Computed values

At the sX-LDA level, NaGeO6I [P312] (-2% biaxial strain in the (0001) plane) shows an average volume per atom of 11 Å³/atom.

According to rVV10, MoHfS<sub>2</sub>Te<sub>2</sub> [P-3m1] has a mass density of 6.569 g/cm^3, a mean nearest-neighbour distance of 2.705 Å, an a of 3.768 Å, a c-axis lattice parameter of 12.21 Å and an average distance from the Mo site to its 6 nearest neighbors of 2.527 Å.